{"formula": "low-density a-InGaZnO4 model with ρ = 5.24 g·cm⁻³", "case": "In atom (bonded to 5 O; 3.21 Å from the defect) at an O vacancy holding one H (charge +1; as H on metal; the missing O was bonded to 2 In and 1 Ga; nearest metals In at 2.0 Å, Ga at 2.0 Å, In at 2.1 Å, Ga at 3.0 Å and In at 3.5 Å)", "xc": "r2SCAN", "remark": "such values missed their lab check, which had only other elements; a learned potential made the glass", "QCC C_Q for In-115 [MHz]": 221, "EFG asymmetry parameter η": 0.70}